DFT results

r2SCAN ΔSCF on r2SCAN+rVV10 geometries predicts that a surface Pt atom (bonded to 9 Pt, and to Ru of the adsorbate; 1.2 Å below the adsorbate-free surface's top heavy atom; one of 2 alike) beside the adsorbed product of the step RuCp2 → Ru(C5H5)* + C5H5* on p(2×2)-O/Pt(111) (0.25 ML, fcc hollow) (adsorbed at an areal density of 0.94/nm²) (remark: its lab check passed, but had no case like this; the program warned about the relaxation's electronic state; the product may have lower forms) has a core-level Pt 4f7/2 binding energy (from the Fermi level, calibrated to one measured line) of 70.93 eV, a core-level Pt 4f7/2 binding-energy shift (relative to the substrate's own line) of -0.13 eV, an initial-state part of the Pt 4f7/2 shift (relative to the substrate's own line) of -0.29 eV and a final-state (screening) part of the Pt 4f7/2 shift (relative to the substrate's own line) of 0.16 eV.